{"formula": "LaY6Al2", "sg": "C2/m", "xc": "DFT (r2SCAN)", "worst-axis ρ_0λ [×10⁻¹⁶ Ω m²]": 121}
{"formula": "Sc₆BiP₂Te₃", "sg": "C2/m", "xc": "DFT (r2SCAN)", "ħω_p [eV]": 2.18, "√⟨v_F²⟩ [×10⁵ m/s]": 3.60, "interconnect figure of merit ρλ [×10⁻¹⁶ Ω m²]": 39.7, "min. plasma freq. [eV]": 1.65, "plasma frequency along the direction where it is highest [eV]": 2.95, "ρ × λ (best axis) [×10⁻¹⁶ Ω m²]": 21.5}
{"formula": "Cs2Na2BaF7", "sg": "C2/m", "xc": "DFT (r2SCAN)", "total magnetic moment per atom [μB per atom]": 0.08}
{"formula": "Y6P5", "sg": "C2/m", "xc": "DFT (r2SCAN)", "mean ε2 over 800–2500 nm (interband only, no Drude term)": 9.7}
{"formula": "Rb2LiLuCl6", "sg": "Fm-3m", "xc": "r2SCAN+rVV10", "volume per atom [A^3/atom]": 26.2}
{"formula": "GaMoSbO₆", "sg": "P4₂nm", "xc": "DFT (r2SCAN)", "unsigned quadrupole coupling constant (QCC) of Mo [MHz]": 8.32, "highest nuclear quadrupole resonance frequency of molybdenum [MHz]": 2.34, "electric field gradient (EFG) V_zz at antimony nuclei [×10²¹ V/m²]": 4.85, "EFG asymmetry (Sb)": 0.34, "unsigned quadrupole coupling constant (QCC) of Sb [MHz]": 63.6, "highest nuclear quadrupole resonance frequency of antimony [MHz]": 18.7}
{"formula": "Ba₃PdGa₃", "sg": "Cmcm", "xc": "DFT (r2SCAN)", "electric field gradient (EFG) V_zz at palladium nuclei [×10²¹ V/m²]": 13.9, "EFG asymmetry (Pd)": 0.66, "unsigned quadrupole coupling constant (QCC) of Pd [MHz]": 222, "highest nuclear quadrupole resonance frequency of palladium [MHz]": 62.2}
{"formula": "La₂Bi₄O₉", "sg": "P3̄c1", "xc": "DFT (r2SCAN)", "basal-plane hole effective mass [m0]": 0.74, "m*_h,∥c [m0]": 2.0}